At the r²SCAN+D3(BJ) level, the (010) face of monoclinic LaAuS2 (C2/m, no. 12) (film thickness 4.6 Å) shows a specific surface energy of 0.6 J/m2.
At the r²SCAN+D4 level, the (110) face of monoclinic Rb2CdZn2O4 (C2/m, no. 12) (film thickness 6.5 Å) (remark: doubtful: the reference from which the result counts may be unsound) shows a specific surface energy of 0.6 J/m2.
At the PBEsol level, the (001) face of monoclinic BaMoO4 (P21/m, no. 11) (film thickness 7.5 Å) shows a specific surface energy of 0.3 J/m2.
At the MACE-MPA-0 (machine-learned potential) level, the (11-20) surface of Pb3SSe2 (P-3m1) (6.4 Å film) shows a specific surface energy of 0.4 J/m2.
According to PBEsol+D3(BJ), the (11-20) surface of Ga3AlP3Sb (R3m) (4.0 Å film) (remark: doubtful: it includes the strain energy of another functional's geometry) has a specific surface energy of 0.8 J/m2.
According to r2SCAN, the (11-20) face of hexagonal Cr4AuGaC2 (P-6m2, no. 187) (film thickness 4.3 Å) (remark: doubtful) has a specific surface energy of 1.8 J/m2.
At the HSE12s+SOC level, the (110) face of cubic NbW3 (Fm-3m, no. 225) (film thickness 6.7 Å) (remark: doubtful: it includes the strain energy of another functional's geometry) shows a specific surface energy of 3.6 J/m2.
According to MS0, the (110) face of tetragonal Pt4Sn (I4/m, no. 87) (film thickness 8.9 Å) (remark: doubtful: it includes the strain energy of another functional's geometry) has a specific surface energy of 1.9 J/m2.
At the r2SCAN level, the (010) surface of HgZn2S3 (Fdd2) (11.7 Å film) shows a specific surface energy of 0.4 J/m2.
According to PBEsol, the (001) face of tetragonal MgCd4O5 (I4/m, no. 87) (film thickness 9.2 Å) has a specific surface energy of 0.7 J/m2.
At the SOGGA level, the (100) face of tetragonal Sr2NiH5 (I4mm, no. 107) (film thickness 5.2 Å) (remark: doubtful: it includes the strain energy of another functional's geometry) shows a specific surface energy of 0.7 J/m2.
According to r²SCAN+D3(BJ)-ATM, the (110) face of orthorhombic Sr2ZnPAs (Cmc21, no. 36) (film thickness 12.2 Å) has a specific surface energy of 1.1 J/m2.
According to r2SCAN, the (010) face of monoclinic Ag2CdGeSeTe3 (Cm, no. 8) (film thickness 4.4 Å) has a specific surface energy of 0.3 J/m2.
At the r²SCAN+SOC level, the (010) face of orthorhombic Mg2LaPt (Cmcm, no. 63) (film thickness 10.3 Å) (remark: doubtful: it includes the strain energy of another functional's geometry) shows a specific surface energy of 0.9 J/m2.
At the PBEsol level, the (10-10) face of hexagonal Mg2MnNi3 (P63/mmc, no. 194) (film thickness 4.2 Å) shows a specific surface energy of 1.7 J/m2.
At the MACE-MPA-0 (machine-learned potential) level, the (001) face of orthorhombic Sn3GeO8 (Immm, no. 71) (film thickness 10.0 Å) shows a specific surface energy of 1.0 J/m2.